Simulation summary

At the HSEsol level, tetragonal ReTa5 (#123) shows a density of states within about 0.2 eV of the Fermi level of 0.652 states/eV per atom.